Computed values

Within r²SCAN+rVV10, amorphous In81Zn12Al7 oxide (remark: a learned potential made the glass) is found to have a high-frequency dielectric constant of 4.40 and a static dielectric constant of 16.3.
amorphous Zn52In29Si19 oxide was studied in r²SCAN+rVV10 (remark: a learned potential made the glass), where its high-frequency dielectric constant equals 3.77 and its static dielectric constant equals 12.3.